Task: estimate the RPBE//r2SCAN+rVV10 result for the etch step *MgF + HF(g) → *MgF-F + H (on 1 O) (HF splitting its H-F bond; once the site has reacted with 1 HF) on bare (100)-oriented MgO substrate (simulation cell of 1.41 nm²) (remark: not checked against measurements; other bonds change too; the product isn't quite the equation's).
Answer: E(product) − E(separated reactants) -0.45 eV

Q: What does PBE0-D3(BJ)//ωB97X-D3(BJ) give for gaseous CuMe2 (name: dimethylcopper) (remark: not checked against measurements)?
A: The vertical IP is 8.45 eV and the IP_ad (cation rearranges during geometry optimization) is 6.51 eV.

Q: What does LAK on r2SCAN geometries give for an In atom (neighbours O at 2.10, 2.16, 2.16 and 2.24 Å; nearest metal Zn at 3.01 Å; 2.1 Å from the defect) with the most spin in its sphere at an O vacancy (charge +1; the missing O was bonded to 3 In and 1 Zn; nearest metals Zn at 1.7 Å, In at 2.1 Å, In at 2.4 Å, In at 2.7 Å and In at 3.4 Å) in amorphous 3:1:2 indium-gallium-zinc oxide (remark: not checked against measurements; a learned potential made the glass; it may ionize in a larger cell; the isotropic part lacks core polarization; this form is never the stable one in HSE06)?
A: The ¹¹⁵In isotropic hyperfine coupling constant is 3318 MHz, the smallest-magnitude eigenvalue of the In-115 hyperfine matrix is 3239 MHz, the ¹¹⁵In HFCC (intermediate-magnitude principal component) is 3248 MHz and the A_max(¹¹⁵In) (hyperfine principal value of largest magnitude) is 3466 MHz.

Q: What does PBEsol ΔSCF on r2SCAN+rVV10 geometries give for a Si atom (in CH3Cl2Si; bonded to C and 2 Cl, and to O of the surface) of reacted SiMeCl3 (split into CH3Cl2Si (on Ir and O) and Cl (on Ir)) on Ir(111), with a quarter layer of O in fcc hollows (2×2) (coverage 0.98 per nm²) (remark: its lab check passed, but had no case like this; other products may be lower)?
A: The Si 2p3/2 binding energy (referenced to the Fermi level, calibrated to one measured line) is 101.30 eV.

Task: estimate the r2SCAN+rVV10 result for a shorted capacitor of tetragonal (P4mm) BaTiO3 (001) between SrO-ended SrRuO3(001) electrodes (25 cation planes thick, ending in TiO2, cubic perovskite SrRuO3 strained to fit the film, abrupt single-domain model) (remark: not checked against measurements).
Answer: lower principal epitaxial strain of the electrode on the film (tensile positive) 1.2 % and higher principal misfit strain in the electrode fitted to the film (+ tensile, − compressive) 1.2 %

Q: What does PBEsol on r2SCAN geometries give for slip by 1/3[2-1-10] on (0001) in Ru in P63/mmc (remark: not checked against measurements)?
A: The unstable stacking fault energy γ_usf with in-plane relaxation also allowed is 1033 mJ/m².

Q: What does HSE06 on r2SCAN geometries give for an O atom (bonded to 3 In at 2.00 to 2.07 Å) in amorphous In-Ga-Zn oxide (In:Ga:Zn = 2:1:1) (defect-free, quenched sample 1) (remark: such values missed their lab check; a learned potential made the glass)?
A: The oxygen-17 quadrupolar coupling C_Q is 5.43 MHz.

Task: estimate the r2SCAN ΔSCF result for the metal atom (of those within 4 Å) whose 1s level changes most at interstitial H (charge +1) in amorphous gallium zinc oxide with an atomic Ga:Zn ratio of 1:1 (remark: not checked against measurements; a learned potential made the glass; some sites include a lasting rearrangement of the glass).
Answer: 1σ width of the Ga 2p core-level shift (CLS) distribution for the 5 sites where that species is Ga 0.26 eV

Q: What does r2SCAN on HSE06 geometries give for a N–Zn defect pair (N_O–Zn_i) in zincite (ZnO) (charge +2, spin 1/2, about C1 symmetry, nucleus: N with 5 Zn at 1.97 to 2.20 Å, part of the defect and with the most spin)?
A: The ¹⁴N quadrupole coupling constant e²qQ/h is 3.77 MHz and the site spin magnetisation (Voronoi-cell integration) is 0.605 electrons.

Q: What does ωB97X-D3(BJ) give for the transition state of the gas-phase ligand exchange BCl3 + Si2H6 → BHCl2 + SiH3SiH2Cl (singlet path)?
A: The breaking boron–chlorine bond distance is 1.95 Å, the bond order (Mayer) of the B–Cl bond undergoing cleavage is 0.80, the breaking silicon–hydrogen bond distance is 1.85 Å, the bond order (Mayer) of the Si–H bond undergoing cleavage is 0.32, the r_B–H (forming bond) is 1.25 Å and the MBO of the forming B–H bond is 0.64.

Task: estimate the r2SCAN result for an O atom (bonded to 3 In and 1 Ga; 3.28 Å from the defect) at an O vacancy (charge 0; the missing O was bonded to 4 In; nearest metals In at 1.9 Å, In at 2.1 Å, In at 2.2 Å, In at 2.6 Å and In at 3.6 Å) in amorphous indium gallium oxide with an atomic In:Ga ratio of 2:1 (remark: not checked against measurements; a learned potential made the glass; it may ionize in a larger cell; with the core hole its sign may differ).
Answer: O 1s XPS binding energy shift (initial-state approximation) referenced to the mean of all O sites in the defect-free film 0.09 eV and O 1s binding energy shift without final-state effects, relative to the same atom in the absence of the defect 0.09 eV

Task: estimate the r2SCAN+rVV10 result for Pt-site Ag in free-standing 1T-PtSe2 single layer (remark: a lower bound, as the guest's own compounds aren't counted; not checked against measurements).
Answer: formation energy of the neutral defect under Pt-rich conditions, with μ_Ag referenced to fcc Ag 2.41 eV and formation energy of the neutral defect under Se-rich conditions, with μ_Ag referenced to fcc Ag 1.35 eV